- anatase TiO2 with 2 La for Ti and 1 W for Ti in 16 formula units, lowest arrangement found, stress-free, space group P1: r²SCAN+rVV10 (remark: not checked against measurements) shortest lattice constant 3.767 Å, middle lattice constant 3.849 Å, longest lattice constant 10.338 Å, volume per formula unit 37.47 Å³, largest displacement from an ideal site 0.91 Å